{"compound": "Ta2C", "space_group": "P-3m1", "system": "F trapped at a vacancy of C, F next to 6 Ta, including the vacancy's formation, F taken from HF with release of H2, removed C referred to the pure element", "method": "RPBE on rescaled r²SCAN geometries", "remark": "not checked against measurements", "solution energy E_sol excluding zero-point energy [eV]": 4.58, "impurity solution energy after r2SCAN zero-point correction [eV]": 4.52}
{"compound": "niobium disilicide", "space_group": "P6_222", "system": "Ru replacing Nb, chemical-potential range limited by precipitation of the pure elements or by vacancies forming spontaneously, without other compounds as competing phases", "method": "PBEsol on r²SCAN geometries", "remark": "not checked against measurements", "defect formation energy of dissolved Ru, Nb-rich chemical potentials, bulk Ru reference [eV]": 0.77, "defect formation energy of dissolved Ru, Si-rich chemical potentials, bulk Ru reference [eV]": -1.20}
{"compound": "trinickel silicide", "space_group": "Pm-3m", "system": "Ti replacing Si", "method": "PBEsol on r²SCAN geometries", "remark": "not checked against measurements", "solution energy of Ti relative to bulk Ti and bulk Si [eV]": 0.30}
{"compound": "vanadium nitride", "space_group": "P-6m2", "system": "Mn replacing vanadium", "method": "RPBE on r²SCAN geometries", "remark": "not checked against measurements", "solution energy of Mn relative to bulk Mn and bulk V [eV]": 1.97}
{"compound": "OsAl", "space_group": "Pm-3m", "system": "Ti on Al's site, rich limits set by the pure elements or spontaneous vacancies, ignoring other compounds", "method": "PBEsol on r²SCAN geometries", "remark": "not checked against measurements", "defect formation energy of dissolved Ti, Os-rich chemical potentials, bulk Ti reference [eV]": -1.61, "defect formation energy of dissolved Ti, Al-rich chemical potentials, bulk Ti reference [eV]": -0.90}
{"compound": "Mo3Si", "space_group": "Pm-3n", "system": "Na on Si's site", "method": "r2SCAN meta-GGA", "remark": "not checked against measurements", "solution energy of Na relative to bulk Na and bulk Si [eV]": 4.79}
{"compound": "interstitial Ni in amorphous As2Se3", "system": "charge q = +1, EF − E_VBM = Eg/2, mean of the per-cell minimum-energy sites", "method": "DD-PBE0 on r²SCAN geometries", "remark": "not checked against measurements; a learned potential made the glass; the guest binds to a flaw of the glass in some cells", "insertion energy relative to an isolated Ni atom [eV]": -4.01}
{"compound": "an extra K atom in amorphous Mo2C", "system": "relaxed from the largest voids, mean over sites", "method": "RPBE on r²SCAN geometries", "remark": "not checked against measurements; a learned potential made the glass", "solution energy with bulk potassium as the reference state [eV]": 4.67}